First-principles data

Q: What does RPBE give for PH3/Pd(111), clean surface (not dissociated, surface concentration 0.95E14 cm-2)?
A: The shortest P-Pd bond length between adsorbate and surface is 2.46 Å.